{"formula": "zinc-blende InP", "sg": "F-43m", "case": "In on P's site, net spin 2 μB at charge +2 and 3 μB at charge +1", "xc": "HSE06", "remark": "the spin is unsure; from an extrapolated curve; such barriers missed their lab check, and real ones can be far lower", "classical thermal barrier for electron capture from the 1D configuration-coordinate model, starting charge state +2 [eV]": 0.16}
{"formula": "wet-etch step in which aqueous HF2⁻ with NH4⁺ cleaves the Ge-Ge bond of GeH(GeH3)2-GeH3 (cluster model of Ge)", "case": "3 more waters included explicitly, 1 mol dm⁻³ etchant with its components already associated, proceeds directly with no adduct", "xc": "ωB97M-V/SMD//B3LYP-D4", "remark": "this method missed its lab check; the vibrations don't confirm a saddle", "ΔG of TS2 vs. separated reactants (H transfer, 25 °C) [kJ/mol]": 153.0}
{"formula": "m-ZrO2", "case": "Rh dopant on a Zr site, charge +1, spin 1, about C1 symmetry, nucleus: O with 1 Rh at 2.14 Å and 3 Zr at 2.17 to 2.45 Å, 2.14 Å from the atom with the most spin", "xc": "PBEsol on HSE06 geometries", "a_iso(¹⁷O) [MHz]": -1.32, "axial component of the ¹⁷O hyperfine tensor, (A∥ − A_iso)/2 [MHz]": -3.46, "¹⁷O quadrupolar coupling constant CQ [MHz]": -4.11, "atomic spin population (Voronoi partitioning) [electrons]": 0.037}
{"formula": "unsupported 6-cation-layer ZrO2 (101) slab cleaved from the tetragonal P42/nmc phase", "case": "orientation given for a 3.6 × 3.6 × 5.2 Å bulk cell, uncapped, scandium doping in the outermost cation plane, 2 Sc in place of Zr with 1 oxygen vacancy per 45 Å² cell", "xc": "one-shot HSE06 on r²SCAN+rVV10 orbitals and geometries", "remark": "not checked against measurements", "solution energy of scandium for host + bixbyite Sc2O3 → Sc-doped host + monoclinic ZrO2 [eV per Sc]": -0.058}
{"formula": "4H-SiC", "sg": "P63mc", "case": "complex of a C-on-Si antisite defect and a Cl dopant on a C site, 4H polytype, charge 0, spin 1/2, on the hexagonal site of C and the quasi-cubic site of Si, about Cs symmetry, nucleus: Si with 3 C at 1.83 Å, 1 Cl at 2.51 Å and 2 Si at 2.64 to 2.65 Å, with the most spin", "xc": "DD-PBE0 on HSE06 geometries", "atomic spin population (Voronoi partitioning) [electrons]": 0.314}
{"formula": "bare β-Ga2O3(010)", "case": "ordered monolayer of the thiol C12H26S (R-SH → RS* + H*, R = dodecyl, H* on a surface anion), 4.37 molecules per nm², 3 per cell", "xc": "rev-vdW-DF2", "remark": "includes a rearrangement of the surface", "no. of gauche bonds in tails [per cell]": 0, "mean number of adsorbate–substrate bonds [per molecule]": 1.67, "mean bond length between adsorbate S and surface Ga [angstrom]": 2.37}
{"formula": "amorphous 5:1:6 indium-gallium-zinc oxide", "case": "O atom (bonded to 2 In and 2 Zn at 1.99 to 2.27 Å), quenched sample no. 6, free of defects", "xc": "HSE06 on r²SCAN geometries", "remark": "such values missed their lab check; a learned potential made the glass", "¹⁷O QCC (C_Q) [MHz]": 4.71}
{"formula": "inward diffusion of B at the Ru(10-11) surface", "case": "1.5 B atoms/nm², from its most stable site up to 2.15 Å deep to that 2.15 to 4.3 Å deep", "xc": "BEEF-vdW on rescaled rev-vdW-DF2 geometries", "remark": "not checked against measurements; a host atom moved far off its site", "overall energy barrier without zero-point correction [eV]": 2.11}
{"formula": "a Ge dangling bond (backed by three Ge) near the interface of GeO2 on Ge(001)", "case": "1.5 Å into the Ge from interface 2, total charge 0, reaction: Ge• + H2O → Ge-OH + H", "xc": "HSE06", "remark": "one path at one site in one model; the end is hardly a minimum; not checked against measurements", "final-state energy relative to the isolated neutral dangling bond and gas-phase H2O [eV]": 1.73}
{"formula": "monoclinic HfO2", "sg": "P21/c", "case": "Hg dopant on a Hf site, charge -1, spin 1/2, about C1 symmetry, nucleus: O with 2 Hf at 2.01 to 2.07 Å and 1 Hg at 2.12 Å, 2.69 Å from the atom with the most spin", "xc": "PBEsol on HSE06 geometries", "a_iso(¹⁷O) [MHz]": -38.1, "axial component of the ¹⁷O hyperfine tensor, (A∥ − A_iso)/2 [MHz]": -30.4, "¹⁷O quadrupolar coupling constant CQ [MHz]": -5.21, "atomic spin population (Voronoi partitioning) [electrons]": 0.188}
{"formula": "gas-phase ligand exchange MoH2(EtCp)2 + SiH3N(CH3)2 → MoH(N(CH3)2)(EtCp)2 + SiH4", "xc": "ωB97M-V//ωB97X-D3(BJ)", "remark": "not checked against measurements; part of the path wasn't followed, so the barrier may be higher", "activation enthalpy at 298 K relative to the separated reactants on the singlet surface [kJ/mol]": 213.8}
{"formula": "Al(CH3)2Cp adsorbed on Al/Cu-terminated η2-CuAl(001) (axes b < c < a)", "xc": "optB88-vdW//rev-vdW-DF2", "remark": "the same calculation in rev-vdW-DF2 missed its lab check", "formation energy (against Al(CH3)2Cp(g)) [eV]": -1.63, "formation energy E_f with respect to solid aluminum and gaseous CH4 and H2 [eV]": 5.21}